Formula & Symmetry & Case & Theory & Remark & Result \\
\hline
Ca$_5$Hg$_3$ & #140 & r2SCAN-relaxed structure & r²SCAN + Boltzmann transport with a constant mean free path & this method missed its lab check; the bands' parts of the mean Hall coefficient nearly cancel, so unequal scattering could change even its sign & low-field Hall coefficient R$_0$ for H ∥ a at T = 295 K -2.08 ×10⁻¹⁰ m³/C; low-field ordinary R$_H$ (295 K, H ∥ c) -2.52 ×10⁻¹⁰ m³/C; ordinary R$_H$ at 295 K (low-field limit, directional average, negative if electron-like) -2.23 ×10⁻¹⁰ m³/C \\
WO2Br2 adsorbed on W(110) & - & - & rev-vdW-DF2 & a bond is so stretched that an adsorbate may be little more than its pieces & minimum W-W bond length between adsorbate and surface 2.64 Å; closest Br(ads)–W(surf) contact 2.67 Å; closest O(ads)–W(surf) contact 1.99 Å; W–Br bond length in the adsorbate 2.57 Å; W–O bond length in the adsorbate 1.86 Å \\